DFT results

RPBE ΔSCF on r2SCAN+rVV10 geometries run on bare Ta(110), surface Ta atom (bonded to H and 10 Ta, and to C of the adsorbate; 0.1 Å above the adsorbate-free surface's top heavy atom; one of 3 alike) beside reacted MgCp2 (split into C10H8Mg (on Ta) and 2 × H (on Ta)), coverage 0.81 per nm² (remark: its lab check passed, but had no case like this; other products may be lower) finished: Ta 4f7/2 BE (vs. EF, one-point calibration to experiment) = 22.02 eV, Ta 4f7/2 core-level shift with respect to the substrate line = 0.45 eV
PBEsol ΔSCF on r2SCAN+rVV10 geometries run on bare θ-TaN(0001), ending in Ta, surface Ta atom (bonded to 3 N, and to O of the adsorbate; level with the adsorbate-free surface's top heavy atom; one of 3 alike) beside reacted iPrOH (split into C3H7O (on Ta) and H (on Ta)), surface concentration Γ = 1.12 nm⁻² (remark: its lab check passed, but had no case like this; the surface is metastable, as it has a lower form; its calibration, in a metal, may not carry over; other products may be lower) finished: Ta 4f7/2 BE (vs. EF, one-point calibration to experiment) = 22.85 eV
HSE06 ΔSCF on r2SCAN+rVV10 geometries run on α-cristobalite SiO2(101) with 4.9 Q³ silanols/nm², Ta atom (in C6H18N3Ta; bonded to 3 N, and to O of the surface) of the adsorbed product of the step O-Ta(NMe2)4* + H → O-Ta(NMe2)3* + HNMe2 (earlier: Ta(NMe2)5 binds at O-H and loses NMe2 as HNMe2), surface concentration Γ = 0.61 nm⁻² (remark: its lab check passed, but had no case like this; its calibration, in a metal, may not carry over; the product may have lower forms; about the mean of a spin-split line; less sure for a transition metal in a compound) finished: binding energy Eb of the tantalum 4f7/2 level with respect to the vacuum level of the surface without adsorbates (calibrated to one measured line) = 29.57 eV
r2SCAN ΔSCF on r2SCAN+rVV10 geometries run on a-Ta2O5 with OH coverage of 4.7 nm⁻², surface Ta atom (bonded to 5 O, and to S of the adsorbate; 3.8 Å below the adsorbate-free surface's top heavy atom) beside intact adsorbed EtSH, surface concentration Γ = 0.79 nm⁻² (remark: its lab check passed, but had no case like this; one small patch, and a learned potential made the glass; the surface is metastable, as it has a lower form; its calibration, in a metal, may not carry over; less sure for a transition metal in a compound) finished: binding energy Eb of the tantalum 4f7/2 level with respect to the vacuum level of the surface without adsorbates (calibrated to one measured line) = 30.75 eV
r2SCAN ΔSCF on r2SCAN+rVV10 geometries run on monoclinic HfO2(-111) fluorinated to 18.3 F atoms/nm², Ta atom (bonded to 5 Cl, and to F of the surface) of intact adsorbed TaCl5, surface concentration Γ = 0.76 nm⁻² (remark: its lab check passed, but had no case like this; the surface is metastable, as it has a lower form; partly dissociated, with a bond stretched by over 18%; its calibration, in a metal, may not carry over; a bond of the surface opens; less sure for a transition metal in a compound) finished: binding energy Eb of the tantalum 4f7/2 level with respect to the vacuum level of the surface without adsorbates (calibrated to one measured line) = 34.35 eV